First-principles data

At the r²SCAN+D3(BJ) level, a sheet of Mo5S7SeTe2 [Cm] (1 layer) (remark: doubtful) shows an electron affinity χ of 4.14 eV.
According to HISS, a (110) slab of As2Cs2Ga2O (about 8 Å thick (on the ordered crystal's own axes), with Tl for the outermost Cs) has a theoretical E_gap of 2.19 eV.
At the CAM-B3LYP level, the Sb_Se defect in rhombohedral Ba3F3Se [R-3, No. 148] (1 in 4) shows a theoretical ε(lowest unoccupied) − ε(highest occupied) of 2.633 eV, a M_tot per cell of 1 μB and a highest spin magnetic moment among all atomic sites of 0.023 μB.
According to DFT (LDA), tetragonal RuSb2Y [P4/nmm, No. 129] (remark: doubtful: it includes the strain energy of another functional's geometry) has an E_form of -0.66 eV atom⁻¹.
According to HISS, the (100) surface of monoclinic As2BaMnO8 [C2/m, No. 12] (8.1 Å film) (remark: not the ground state) has a magnetization M of 0.08 μB/atom.
According to HISS+SOC, the (100) surface of tetragonal InLu2Ni2 [P4/mbm, No. 127] (3.6 Å film) has a theoretical E_gap of 0.00 eV.
According to SOGGA, the (10-10) surface of Mg3RhCu2In3 [P-62m] (13.1 Å film) (remark: doubtful) has a density of states N(E) averaged over approximately E_F ± 0.2 eV of 0.373 states/eV per atom.
According to DFT-HSE06, the neutral V_Ag defect (site 3 of 5) in trigonal Ag5Au3PdSn3 [P3m1, No. 156] (48-atom cell) has a density of states N(E) averaged over approximately E_F ± 0.4 eV of 0.294 states/eV per atom.